Calculated properties

Q: What does r2SCAN give for a Be-on-Al substitution (site 2 of 3) in ordered Ga0.625Al0.375As (No. 160) (substitution level 1/9) (remark: doubtful)?
A: The substitutional energy is 1.3 eV.

Q: What does SevenNet-l3i5 (machine-learned potential) give for an Al-on-Hg substitution (site 1 of 3) in Br2Hg5O4 (No. 72) (substitution level 1/20)?
A: The substitutional energy is -5.5 eV.

Q: What does PBEsol give for a Cd-on-Al substitution (site 4 of 4) in ordered Ga0.125Al0.875As (No. 38) (substitution level 1/21) (remark: doubtful)?
A: The substitutional energy is 1.5 eV.

Task: estimate the SOGGA result for a Pt-on-Zr substitution in baddeleyite (zirconia) (substitution level 1/8).
Answer: substitutional energy 9.9 eV

Q: What does r2SCAN give for a Na-on-Au substitution (next to 10 Au and 2 Sn) in Au5Sn (No. 155) (substitution level 1/20)?
A: The substitutional energy is -0.8 eV.

Q: What does r2SCAN+D3(BJ)+SOC give for Ga substituting for Sb in chalcostibite CuSbS2 (Pnma) (1 in 8) (remark: doubtful: it includes the strain energy of another functional's geometry)?
A: The substitutional energy is -0.6 eV.

Task: estimate the r2SCAN result for a W-on-Ta substitution in D022 tantalum trialuminide (substitution level 1/9).
Answer: substitutional energy 0.8 eV

Q: What does SG4 give for an Os-on-Ir substitution in IrSiTa (No. 216) (substitution level 1/16)?
A: The substitutional energy is 1.6 eV.

Task: estimate the optB88-vdW result for a Ga-on-Mg substitution (site 1 of 2) in Mg3MoN4 (No. 31) (substitution level 1/12) (remark: doubtful: it includes the strain energy of another functional's geometry).
Answer: substitutional energy 2.6 eV

Task: estimate the HSE06 result for a Ga-on-Ti substitution in AgTi2 (No. 139) (substitution level 1/18).
Answer: substitutional energy -0.5 eV

Q: What does r2SCAN give for a Ti-on-Hf substitution (next to 4 Se and 2 Te) in Hf3Se5Te3Zr (No. 1) (substitution level 1/6) (remark: doubtful: it includes the strain energy of another functional's geometry)?
A: The substitutional energy is 0.8 eV.

Q: What does PBEsol give for Pt substituting for Fe in MnFeIrAl (R3m) (1 in 8) (remark: doubtful)?
A: The substitutional energy is -0.6 eV.

Task: estimate the r2SCAN+D3(BJ) result for a W-on-Al substitution in aluminum antimonide (substitution level 1/27) (remark: doubtful: it includes the strain energy of another functional's geometry).
Answer: substitutional energy 4.4 eV

Task: estimate the r2SCAN result for Lu substituting for Ru in FeSi-type RuSi (P213) (1 in 16).
Answer: substitutional energy 1.2 eV

Q: What does PBEsol give for Sb substituting for Te in ZnGaAlSe3Te (P1) (1 in 5)?
A: The substitutional energy is 1.4 eV.

Task: estimate the HSE06 result for a Hg-on-Ga substitution in Al3As2GaSb2 (No. 156) (substitution level 1/4) (remark: doubtful: it includes the strain energy of another functional's geometry).
Answer: substitutional energy 1.3 eV

Task: estimate the HSE06 result for F substituting for O (next to 2 Al and 2 Ga) in CuGa3Al2O8 (Imm2) (1 in 16) (remark: doubtful: the cell isn't fully relaxed).
Answer: substitutional energy 1.6 eV

Task: estimate the r2SCAN result for a Cl-on-As substitution in indium arsenide (substitution level 1/16) (remark: doubtful).
Answer: substitutional energy 1.0 eV

Task: estimate the HSE06 result for a Cd-on-Ag substitution in AgPtSr4 (No. 123) (substitution level 1/4) (remark: doubtful: it includes the strain energy of another functional's geometry).
Answer: substitutional energy 0.2 eV

Task: estimate the PBEsol result for Ag substituting for Sb (3-fold site) in Sb4Te3 (R-3m) (1 in 16).
Answer: substitutional energy 0.9 eV

Task: estimate the r2SCAN result for a Rh-on-W substitution (6-fold site) in La2O9W2 (No. 2) (substitution level 1/4).
Answer: substitutional energy 8.3 eV

Q: What does r2SCAN give for a Sb-on-Si substitution in C2Nb4Si (No. 63) (substitution level 1/6)?
A: The substitutional energy is 2.1 eV.

Task: estimate the LDA result for a Co-on-Ni substitution (site 2 of 2) in Ni3Si8Ti (No. 166) (substitution level 1/12) (remark: doubtful: it includes the strain energy of another functional's geometry).
Answer: substitutional energy -0.8 eV

Q: What does TM give for O substituting for F in AgF3 (Im-3) (1 in 24) (remark: doubtful: it includes the strain energy of another functional's geometry)?
A: The substitutional energy is 2.6 eV.

Q: What does r2SCAN give for a Ru-on-Co substitution in Bi2CoHf4 (No. 15) (substitution level 1/4)?
A: The substitutional energy is -0.5 eV.

Task: estimate the PBEsol result for a Ta-on-Pt substitution in L12 AgPt3 (No. 221) (substitution level 1/24).
Answer: substitutional energy -2.3 eV

Task: estimate the mBEEF result for a Bi-on-Mg substitution in BaH4Mg (No. 63) (substitution level 1/8) (remark: doubtful: it includes the strain energy of another functional's geometry).
Answer: substitutional energy 3.9 eV

Task: estimate the WC result for a C-on-N substitution in sodium nitride (No. 221) (substitution level 1/8) (remark: doubtful: it includes the strain energy of another functional's geometry).
Answer: substitutional energy 3.7 eV

Q: What does HSE06 give for S substituting for O (next to 1 Mg, 2 Sn and 1 Zn) in MgZn3Sn2O8 (C2/m) (1 in 16) (remark: doubtful: it includes the strain energy of another functional's geometry)?
A: The substitutional energy is 3.2 eV.

Task: estimate the PBEsol result for a Hg-on-Tl substitution (site 1 of 4) in S4SiTl4 (No. 9) (substitution level 1/16) (remark: doubtful).
Answer: substitutional energy 1.2 eV

Task: estimate the r2SCAN result for an In-on-Al substitution in AlAu2Ca (No. 62) (substitution level 1/8).
Answer: substitutional energy 0.4 eV

Task: estimate the PBEsol result for Ge substituting for Al in AgAuAl2O4 (P-6m2) (1 in 8) (remark: doubtful: two programs disagree under PBEsol).
Answer: substitutional energy 4.6 eV